Computed values

crystal & system & method & remark & thermodynamic transition level ε(+1/0) referenced to the valence band maximum of monoclinic HfO$_{2}$ [eV] \\
\hline
V_O near the m-HfO$_{2}$(001)/a-SiO$_{2}$ interface & 6.2 angstroms inside the SiO$_{2}$ (amorphous) from interface 1 & r2SCAN & one site in one model; a metastable level in HSE06; the same calculation in HSE06 missed its lab check & 0.51 \\